Simulation summary

Calculations on lanthanum lutetium oxide (space group C2/m) with DFT-PBEsol yield a mean atomic volume of 14.4 Å^3/atom.

Calculations on TaNbCN (space group R3m) with DFT-PBEsol yield a mean atomic volume of 10.8 Å^3/atom.